Simulation summary

At the BEEF-vdW level, VMn3Ag3S8 (space group R-3m) shows a total magnetic moment per atom of 0.8 μ_B/atom.